Crystal	Space group	Theory	Energy of mixing from BP and AlP in the P63mc structure [meV/atom]
monoclinic AlBP2	Cm	vdW-DF2	163.5